When the reaction [C5HF6O2]* + HfCp(NMe2)3 → NMe2* + [C5HF6O2]Hf(C5H5)(NMe2)2* (HfCp(NMe2)3 = (cyclopentadienyl)tris(dimethylamido)hafnium) at a full inhibitor layer of hexafluoroacetylacetone (enol) (bound by Hhfac → C5HO2F6* + ½ H2; 2.5 per nm²) on Ru (0001), bare (in-plane cell area 1.57 nm², pressure of the gas 10 Pa) is calculated with transition-state theory on rev-vdW-DF2//r²SCAN+rVV10 (remark: not checked against measurements; from a constrained structure, not a true saddle; with estimated vibrations), the log10 of the surface reaction rate constant relative to the adsorbed state, k in s⁻¹, T = 250 °C is -30.3.
When the reaction [C5H7O2]* + Ta(NMe2)5 → NMe2* + [C5H7O2]Ta(NMe2)4* (Ta(NMe2)5 = pentakis(dimethylamido)tantalum) at a full inhibitor layer of acetylacetone (enol) (bound by Hacac → C5H7O2* + ½ H2; 2.7 per nm²), less one molecule per cell, on bare W(110) (1.48 nm² cell, gas at 10 Pa) is calculated with transition-state theory on rev-vdW-DF2//r²SCAN+rVV10 (remark: not checked against measurements; from a constrained structure, not a true saddle; with estimated vibrations), the log10 of the surface reaction rate constant relative to the adsorbed state, k in s⁻¹, T = 250 °C is -21.7.
When the reaction O-[C3H9Si]* + MoO2Br2 → O-MoOBr2(O[C3H9Si])* at a full inhibitor layer of (dimethylamino)trimethylsilane (bound by SiMe3(NMe2) + H* → SiC3H9* + C2H7N; 2.8 per nm²) on OH-terminated amorphous SiO₂ (4.1 OH nm⁻²) (in-plane cell area 1.45 nm², pressure of the gas 10 Pa) is calculated with transition-state theory on ωB97M-V//r²SCAN+rVV10 (remark: not checked against measurements; one patch of a glass that a learned potential made; the slab has a lower form; with estimated vibrations), the log10 of the surface reaction rate constant relative to the adsorbed state, k in s⁻¹, T = 400 °C is 0.6.
When the reaction [C4H7O2]* + MoO2Cl2 → Cl* + [C4H7O2]MoO2Cl at a full inhibitor layer of butanoic acid (bound by nPrCOOH + NH2* → C4H7O2* + NH3; 4.3 per nm²), less one molecule per cell, on amorphous Si₃N₄ surface with 4.3 NH₂ nm⁻² and 4.3 NH nm⁻² (in-plane cell area 1.16 nm², pressure of the gas 10 Pa) is calculated with transition-state theory on rev-vdW-DF2//r²SCAN+rVV10 (remark: not checked against measurements; an unconfirmed saddle; its edge-sharing tetrahedra may be unusually reactive; one patch of a glass that a learned potential made; the slab has a lower form; with estimated vibrations), the log10 of the surface reaction rate constant relative to the adsorbed state, k in s⁻¹, T = 400 °C is 0.8.
When the reaction O-[C4H12NSi]* + HfCp2Cl2 → O-Hf(C5H5)2Cl* + [C4H12NSi]Cl (HfCp2Cl2 = dichlorobis(cyclopentadienyl)hafnium) at a full inhibitor layer of bis(dimethylamino)dimethylsilane (bound by SiMe2(NMe2)2 + H* → SiC4H12N* + C2H7N; 1.7 per nm²), less one molecule per cell, on OH-terminated amorphous HfO₂ (6.7 OH nm⁻²) (in-plane cell area 1.19 nm², pressure of the gas 10 Pa) is calculated with transition-state theory on HSE06-D3(BJ)//r²SCAN+rVV10 (remark: not checked against measurements; an unconfirmed saddle; one patch of a glass that a learned potential made; with estimated vibrations), the log10 of the surface reaction rate constant relative to the adsorbed state, k in s⁻¹, T = 250 °C is -13.2.
We ran transition-state theory on HSE06-D3(BJ)//r²SCAN+rVV10 on the reaction Hf(NEtMe)4 → Hf(NEtMe)3* + NEtMe* (Hf(NEtMe)4 = tetrakis(ethylmethylamido)hafnium) on OH-terminated amorphous Al₂O₃ (7.2 OH nm⁻²) (in-plane cell area 2.22 nm², pressure of the gas 10 Pa) (remark: r2SCAN+rVV10 missed its lab check on sticking probabilities; includes a surface proton's move; one patch of a glass that a learned potential made; the slab has a lower form; with estimated vibrations) and found that its log10 of the surface reaction rate constant relative to the adsorbed state, k in s⁻¹, T = 250 °C is 3.7.
When the reaction MoCp2H2 → MoH(C5H5)2* + H* (MoCp2H2 = bis(cyclopentadienyl)dihydridomolybdenum) on OH-terminated amorphous TiO₂ (4.1 OH nm⁻²) (in-plane cell area 1.46 nm², pressure of the gas 10 Pa) is calculated with transition-state theory on optB88-vdW//r²SCAN+rVV10 (remark: r2SCAN+rVV10 missed its lab check on sticking probabilities; one patch of a glass that a learned potential made; with estimated vibrations), the log10 of the surface reaction rate constant relative to the adsorbed state, k in s⁻¹, T = 250 °C is -3.5.
When the reaction O-[C4H12NSi]* + HfCl4 → O-HfCl3* + [C4H12NSi]Cl* at a full inhibitor layer of bis(dimethylamino)dimethylsilane (bound by SiMe2(NMe2)2 + H* → SiC4H12N* + C2H7N; 2.3 per nm²), less one molecule per cell, on hydroxylated monoclinic ZrO2(-111), with 4.5 bridging OH per nm² (1.33 nm² cell, gas at 10 Pa) is calculated with transition-state theory on HSE06-D3(BJ)//r²SCAN+rVV10 (remark: not checked against measurements; with estimated vibrations), the log10 of the surface reaction rate constant relative to the adsorbed state, k in s⁻¹, T = 250 °C is -11.5.
When the reaction [C2H3O2]* + Zr(NMe2)4 → NMe2* + [C2H3O2]Zr(NMe2)3* (Zr(NMe2)4 = tetrakis(dimethylamido)zirconium) at a full inhibitor layer of acetic acid (bound by AcOH → C2H3O2* + ½ H2; 6.7 per nm²), less one molecule per cell, on Cu (111), bare (in-plane cell area 1.48 nm², pressure of the gas 10 Pa) is calculated with transition-state theory on rev-vdW-DF2//r²SCAN+rVV10 (remark: not checked against measurements; from a constrained structure, not a true saddle; the top may be a constrained point on the way into the layer; with estimated vibrations), the log10 of the surface reaction rate constant relative to the adsorbed state, k in s⁻¹, T = 250 °C is 5.1.
We ran transition-state theory on HSE06-D3(BJ)//r²SCAN+rVV10 on the reaction Ru(tmm)(CO)3 → Ru(tmm)(CO)2* + CO (Ru(tmm)(CO)3 = tricarbonyl(trimethylenemethane)ruthenium) at a full inhibitor layer of aniline (bound by aniline + OH* → C6H6N* + H2O; 4.2 per nm²) on native copper oxide modeled as Cu₂O(100) with 5.6 bridging OH nm⁻² (in-plane cell area 1.43 nm², pressure of the gas 10 Pa) (remark: not checked against measurements; from a constrained structure, not a true saddle; with estimated vibrations) and found that its log10 of the surface reaction rate constant relative to the adsorbed state, k in s⁻¹, T = 250 °C is -31.4.
When the reaction O-H* + MoO2(acac)2 → O-MoO(OH)(acac)2* (MoO2(acac)2 = bis(acetylacetonato)dioxomolybdenum) on amorphous WO₃ slab with a surface OH density of 4.1 per nm², modeling the native oxide on tungsten (in-plane cell area 1.46 nm², pressure of the gas 10 Pa) is calculated with transition-state theory on ωB97M-V//r²SCAN+rVV10 (remark: r2SCAN+rVV10 missed its lab check on sticking probabilities; a lower path may exist; one patch of a glass that a learned potential made; with estimated vibrations), the log10 of the surface reaction rate constant relative to the adsorbed state, k in s⁻¹, T = 250 °C is 3.0.
We ran transition-state theory on rev-vdW-DF2//r²SCAN+rVV10 on the reaction Hf(NMe2)4 → Hf(NMe2)3* + NMe2* (Hf(NMe2)4 = tetrakis(dimethylamido)hafnium) at a full inhibitor layer of butanethiol (bound by BuSH → C4H9S* + ½ H2; 5.9 per nm²), less one molecule per cell, on Mo (110), bare (in-plane cell area 1.54 nm², pressure of the gas 10 Pa) (remark: not checked against measurements; a surface atom is drawn up, over an unknown barrier; from a constrained structure, not a true saddle; with estimated vibrations) and found that its log10 of the surface reaction rate constant relative to the adsorbed state, k in s⁻¹, T = 250 °C is -52.0.
We ran transition-state theory on rev-vdW-DF2//r²SCAN+rVV10 on the reaction [C4H7O]* + MoF6 → F* + [C4H7O]MoF5* at a full inhibitor layer of butanal (bound by butanal → C4H7O* + ½ H2; 5.6 per nm²) on TiN (100), bare (in-plane cell area 1.78 nm², pressure of the gas 10 Pa) (remark: not checked against measurements; from a constrained structure, not a true saddle; the adsorbed precursor is ionized, so this holds only at about one per cell; the top may be a constrained point on the way into the layer; with estimated vibrations) and found that its log10 of the surface reaction rate constant relative to the adsorbed state, k in s⁻¹, T = 400 °C is 1.8.
We ran transition-state theory on optB88-vdW//r²SCAN+rVV10 on the reaction O-[C3H9Si]* + MoCl5 → O-MoCl4* + [C3H9Si]Cl at a full inhibitor layer of (dimethylamino)trimethylsilane (bound by SiMe3(NMe2) + H* → SiC3H9* + C2H7N; 2.5 per nm²), less one molecule per cell, on amorphous Si₂N₂O (1.7 NH₂/nm², 3.4 OH/nm², 3.4 NH/nm²) (in-plane cell area 1.18 nm², pressure of the gas 10 Pa) (remark: not checked against measurements; its edge-sharing tetrahedra may be unusually reactive; one patch of a glass that a learned potential made; the slab has a lower form; with estimated vibrations) and found that its log10 of the surface reaction rate constant relative to the adsorbed state, k in s⁻¹, T = 400 °C is -7.2.